Computed values

Rb6CuZnNb3Te12 (space group P-1) by r²SCAN+rVV10 -> magnetization M 0.00 μB/atom
GaTi6C5Sb (space group P21/m), face: (1 1 -4) by r2SCAN -> weighted surface energy of the Wulff shape 1.17 J/m^2, surface area fraction of the dominant form on the equilibrium crystal shape 44 %, equilibrium morphology flatness 2.02, elongation of the Wulff polyhedron 1.03, sphericity of the equilibrium crystal shape 0.78, E_form (5 nm NP) -0.732 eV atom⁻¹
InZn2Li4SbS8 (space group P2) by r²SCAN+rVV10 -> calculated density 3.22 g/cm3, ΔE vs. competing phases 31 meV/atom, atomisation energy per atom 3.47 eV atom⁻¹
SnPtPa (space group F-43m) by r2SCAN (remark: the magnetic order is undecided) -> magnetization M 0.33 μB/atom